Compound, Space group, Case, Functional, Result
CuHfTiBi3, No. 25, -, GGA-PBEsol, cell volume per atom 22 Å^3/atom
MnPdF4, No. 140, -, r²SCAN, "calculated k-mesh bandgap (can be wider than the actual bandgap, values under 0.1 eV given as 0) 1.21 eV"
delafossite AuAlO2, No. 166, -, MACE-MPA-0 (machine-learned potential), polycrystalline shear modulus in the Voigt-Reuss-Hill approximation 72.19 GPa; Hill Young's modulus EH 189.1 GPa; second-order elastic constant C11 270.8 GPa; second-order elastic constant C12 103.5 GPa; second-order elastic constant C13 85.46 GPa; second-order elastic constant C33 418.0 GPa
Ba2RuNbO6, P4/mmm, "+3% uniaxial strain along [110], other dimensions held", LDA, net spin moment 0.1 μ_B/atom